PBE run on BaCuCoAs2 [I-4m2] finished: net magnetic moment μ = 0.2 Bohr magnetons per atom